{"formula": "SnSi5", "sg": "P2/c, no. 13", "xc": "r2SCAN", "volume [A^3/atom]": 22.2}